Simulation summary

According to Stillinger-Weber (force field), Hg$_5$SeTe$_4$ [Cm] (remark: without LO-TO splitting) has a highest optical phonon frequency at Γ of 202 cm⁻¹.

At the DD-r2SCANH level, Se at the O position ($\mathrm{Se_{O}}$) (5-fold site) in Cs$_3$ReO$_4$ [Imm2] (1 in 16) shows a computed maximum gap around the Fermi energy of 3.747 eV and a computed HOMO-LUMO energy gap ΔE$_{HL}$ of 3.747 eV.